HSE06 on r2SCAN+rVV10 geometries run on bilayer of H-MoSTe (Te-Mo-S from the bottom) on WSe2 in AbA BcB stacking, sites lettered from the bottom, anions in capitals, strained to a common lattice (remark: not checked against measurements) finished: valence band maximum relative to the vacuum above (at Γ) = -6.377 eV, share of the valence band maximum on layer 1 from the bottom = 2 %, share of the valence band maximum on layer 2 from the bottom = 98 %, conduction band minimum relative to the vacuum above (at K) = -5.150 eV, share of the conduction band minimum on layer 1 from the bottom = 100 %, share of the conduction band minimum on layer 2 from the bottom = 0.00 %
rev-vdW-DF2 with spin-orbit coupling run on AbA BcB CbC AcA polytype of 4-layer WSe2, sites lettered from the bottom, anions in capitals (remark: not checked against measurements) finished: valence band maximum relative to the vacuum above (at Γ) = -5.006 eV, share of the valence band maximum on layer 1 from the bottom = 9 %, share of the valence band maximum on layer 2 from the bottom = 41 %, share of the valence band maximum on layer 3 from the bottom = 41 %, share of the valence band maximum on layer 4 from the bottom = 9 %, conduction band minimum relative to the vacuum above (at 0.56 of the way from Γ to K) = -4.022 eV
rev-vdW-DF2 with spin-orbit coupling run on parallel bilayer of PtS2 on H-MoTe2 in AbA CaB stacking, sites lettered from the bottom, anions in capitals, strained to a common lattice (remark: not checked against measurements) finished: valence band maximum relative to the vacuum above (at K) = -5.246 eV, share of the valence band maximum on layer 1 from the bottom = 98 %, share of the valence band maximum on layer 2 from the bottom = 2 %, conduction band minimum relative to the vacuum above (at 0.70 of the way from Γ to K) = -4.818 eV, share of the conduction band minimum on layer 1 from the bottom = 7 %, share of the conduction band minimum on layer 2 from the bottom = 93 %
PBEsol with spin-orbit coupling run on SnS-type GeS monolayer, at +4% strain along the zigzag axis with the other axis held, relaxed from a polar start (remark: not checked against measurements) finished: valence band maximum relative to the vacuum above (at 0.75 of the way from Γ to X) = -4.966 eV, conduction band minimum relative to the vacuum above (at 0.80 of the way from Γ to X) = -3.491 eV
LDA run on NbOI2-type NbOCl2 monolayer, at +4% biaxial strain, relaxed from a polar start (remark: not checked against measurements) finished: valence band maximum relative to the vacuum above = -5.987 eV, conduction band minimum relative to the vacuum above = -5.098 eV
HSE06 on r2SCAN+rVV10 geometries run on two-layer vdW heterostructure stacked AbA BcB with WSe2 beneath WSSe (Se-W-S from the bottom), sites lettered from the bottom, anions in capitals, strained to a common lattice (remark: not checked against measurements) finished: valence band maximum relative to the vacuum above (at Γ) = -6.054 eV, share of the valence band maximum on layer 1 from the bottom = 19 %, share of the valence band maximum on layer 2 from the bottom = 81 %, conduction band minimum relative to the vacuum above (at K) = -4.189 eV, share of the conduction band minimum on layer 1 from the bottom = 0.00 %, share of the conduction band minimum on layer 2 from the bottom = 100 %
rev-vdW-DF2 with spin-orbit coupling run on 3-layer stack of GaS in AbbA BccB AbbA stacking, sites lettered from the bottom, anions in capitals (remark: not checked against measurements) finished: valence band maximum relative to the vacuum above (at 0.13 of the way from Γ to K) = -5.983 eV, share of the valence band maximum on layer 1 from the bottom = 24 %, share of the valence band maximum on layer 2 from the bottom = 52 %, share of the valence band maximum on layer 3 from the bottom = 24 %, conduction band minimum relative to the vacuum above (at Γ) = -4.141 eV, share of the conduction band minimum on layer 1 from the bottom = 30 %
rev-vdW-DF2 with spin-orbit coupling run on AbBcA BaCcB-stacked α-In2Se3 bilayer with the fourfold-coordinated sides facing outward, under a vertical pressure of 8 GPa, sites lettered from the bottom, anions in capitals (remark: not checked against measurements; rough, as the gap is nearly or fully closed; a layer's own planes slip at some shifts, so it may keep its form only by symmetry; the stacking is a saddle in r2SCAN+rVV10 once the layers' own planes may shear) finished: valence band maximum relative to the vacuum above (at 0.46 of the way from Γ to K) = -4.690 eV, share of the valence band maximum on layer 1 from the bottom = 51 %, share of the valence band maximum on layer 2 from the bottom = 49 %, conduction band minimum relative to the vacuum above (at Γ) = -4.717 eV, share of the conduction band minimum on layer 1 from the bottom = 49 %, share of the conduction band minimum on layer 2 from the bottom = 51 %
r2SCAN+rVV10 run on antiparallel bilayer of boron phosphide on WS2 in AbA Ba stacking, sites lettered from the bottom, anions in capitals, strained to a common lattice (remark: not checked against measurements) finished: valence band maximum relative to the vacuum above (at K) = -5.314 eV, share of the valence band maximum on layer 1 from the bottom = 1 %, share of the valence band maximum on layer 2 from the bottom = 99 %, conduction band minimum relative to the vacuum above (at K) = -4.197 eV, share of the conduction band minimum on layer 1 from the bottom = 5 %, share of the conduction band minimum on layer 2 from the bottom = 95 %
rev-vdW-DF2 with spin-orbit coupling run on 4-layer MoSe2 slab with stacking order AbA-CaC-AbA-BcB, sites lettered from the bottom, anions in capitals (remark: not checked against measurements) finished: valence band maximum relative to the vacuum above (at Γ) = -5.285 eV, share of the valence band maximum on layer 1 from the bottom = 5 %, share of the valence band maximum on layer 2 from the bottom = 27 %, share of the valence band maximum on layer 3 from the bottom = 48 %, share of the valence band maximum on layer 4 from the bottom = 19 %, conduction band minimum relative to the vacuum above (at 0.56 of the way from Γ to K) = -4.369 eV
optB86b-vdW run on an antiparallel bilayer of SnS2 on GaS in AbbA BaC stacking, sites lettered from the bottom, anions in capitals, strained to a common lattice (remark: not checked against measurements) finished: valence band maximum relative to the vacuum above = -6.315 eV, conduction band minimum relative to the vacuum above = -5.364 eV
r2SCAN+rVV10 run on an antiparallel bilayer of ZrSe2 in AbC AcB stacking, at -2% biaxial strain, sites lettered from the bottom, anions in capitals (remark: not checked against measurements) finished: valence band maximum relative to the vacuum above (at Γ) = -5.717 eV, share of the valence band maximum on layer 1 from the bottom = 82 %, share of the valence band maximum on layer 2 from the bottom = 18 %, conduction band minimum relative to the vacuum above (at M) = -5.231 eV, share of the conduction band minimum on layer 1 from the bottom = 1 %, share of the conduction band minimum on layer 2 from the bottom = 99 %
rev-vdW-DF2 with spin-orbit coupling run on an antiparallel bilayer of PtSe2 in AbC AcB stacking, at -4% biaxial strain, sites lettered from the bottom, anions in capitals (remark: not checked against measurements) finished: valence band maximum relative to the vacuum above (at 0.23 of the way from Γ to K) = -5.145 eV, share of the valence band maximum on layer 1 from the bottom = 58 %, share of the valence band maximum on layer 2 from the bottom = 42 %, conduction band minimum relative to the vacuum above (at 0.73 of the way from Γ to K) = -4.704 eV, share of the conduction band minimum on layer 1 from the bottom = 36 %, share of the conduction band minimum on layer 2 from the bottom = 64 %
r2SCAN+rVV10 run on MoSe2/WSe2/WSe2 trilayer with AbA CaC AbA stacking (bottom to top), sites lettered from the bottom, anions in capitals, strained to a common lattice (remark: not checked against measurements) finished: valence band maximum relative to the vacuum above (at Γ) = -5.169 eV, share of the valence band maximum on layer 1 from the bottom = 15 %, share of the valence band maximum on layer 2 from the bottom = 58 %, share of the valence band maximum on layer 3 from the bottom = 27 %, conduction band minimum relative to the vacuum above (at K) = -3.971 eV, share of the conduction band minimum on layer 1 from the bottom = 100 %
optB86b-vdW run on a parallel bilayer of GaS on H-MoTe2 in AbA BccB stacking, sites lettered from the bottom, anions in capitals, strained to a common lattice (remark: not checked against measurements) finished: valence band maximum relative to the vacuum above = -5.119 eV, conduction band minimum relative to the vacuum above = -4.040 eV
LDA run on AbbA BcA-stacked parallel CdBr2-on-InSe heterobilayer, sites lettered from the bottom, anions in capitals, strained to a common lattice (remark: not checked against measurements) finished: valence band maximum relative to the vacuum above = -6.077 eV, conduction band minimum relative to the vacuum above = -4.478 eV